r²SCAN+rVV10 predicts that trigonal RbGd3O4F2 [P-3] has a theoretical band gap of 3.40 eV.
r²SCAN+U gives LiV2F6 [R3] a formation energy of -3.12 eV/atom.
r2SCAN meta-GGA predicts that BaPbO3 [Imma] has a formation energy of -1.92 eV/atom.
r2SCAN meta-GGA gives monoclinic K3NiOTe [P21/m] a volume of 30.1 Å³/atom.
r²SCAN+U gives cubic KNi2F6 (potassium nickel fluoride) [Fm-3m] a largest atomic moment of 1.48 μB, a magnetisation of 0.30 T and a size of the spin polarisation at Fermi level of 100 %.
r2SCAN meta-GGA predicts that LiYSi [P-62m] (no spin) has a formation energy of -0.67 eV/atom.
DFT (PBE) predicts that Ti2VO6 [P42/mnm] has a largest atomic moment of 0.70 μB, a magnetisation of 0.12 T, a size of the spin polarisation at Fermi level of 100 % and a lead of parallel spins over the best other order of 14 meV per magnetic atom.
r²SCAN+rVV10 gives monoclinic CsCd2Se3 (cesium cadmium selenide) [C2] a volume of 32.9 Å³/atom.
PBE0 predicts that Pb2ZnF6 [I4/mmm] has a magnetic moment of 0.00 μB/atom.
HSE06 hybrid DFT predicts that monoclinic BiMnSe2I [C2/m] has a narrowing of the HSE06 gap on aligning the spins of 0.32 eV and a HSE06 gap with parallel spins of 1.77 eV.
Experiment gives KNiF3 (Pm-3m) a density of 3.99 g/cm³ (perovskite). r2SCAN meta-GGA gives perovskite KNiF3 [Pm-3m] a density of 3.99 g/cm³, an energy above competing phases of -24 meV/atom and a cohesive energy of 4.27 eV/atom.
optB86b-vdW predicts that orthorhombic TlAgS (thallium silver sulfide) [Pnma] has a volume of 23.6 Å³/atom.
HSE06 hybrid DFT gives trigonal GaHfS3 (gallium hafnium sulfide) [P3m1] a theoretical band gap of 1.42 eV.
r2SCAN meta-GGA predicts that tetragonal intermetallic Mn2Ir4ZnGa [P4/mmm] has a volume of 13.7 Å³/atom.
r²SCAN+rVV10 predicts that orthorhombic CrMoBr6 (chromium molybdenum bromide) [Fdd2] has a density of 4.44 g/cm³, an energy above competing phases of 45 meV/atom and a cohesive energy of 3.21 eV/atom.
r2SCAN meta-GGA predicts that cubic BaY4Sb12 (barium yttrium antimonide) [Im-3] has a density of 5.53 g/cm³, an energy above competing phases of 312 meV/atom, a cohesive energy of 3.40 eV/atom and a states at Fermi level of 0.44 per eV per atom.
r²SCAN+rVV10 gives orthorhombic BiNbO4 (bismuth niobium oxide) [Pnna] a formation energy of -2.35 eV/atom.
DFT (PBE) predicts that tetragonal EuB2C2 [I4/mcm] has a largest atomic moment of 6.53 μB, a magnetisation of 0.00 T, a size of the spin polarisation at Fermi level of 0.0 % and a lead of parallel spins over the best other order of -19 meV per magnetic atom.
r²SCAN+rVV10 gives monoclinic Cs2PtSe4 (cesium platinum selenide) [C2/m] a density of 5.66 g/cm³, an energy above competing phases of 18 meV/atom and a cohesive energy of 3.50 eV/atom.
r2SCAN meta-GGA predicts that KPdCl3 [Pnma] has a volume of 23.7 Å³/atom.
r2SCAN meta-GGA gives orthorhombic Sr2CoO2(CO3) [Ima2] a magnetic moment of 0.00 μB/atom.
r²SCAN+U gives Cs4Mn3Br12 [R-3m] (remark: the magnetic order is undecided) a magnetic moment of 0.68 μB/atom.
HSE06 hybrid DFT predicts that orthorhombic intermetallic Li7Rh2Ga [Imma] has a theoretical band gap of 0.00 eV.
HSE06 hybrid DFT predicts that RhBS2 [I-42d] has a theoretical band gap of 0.00 eV.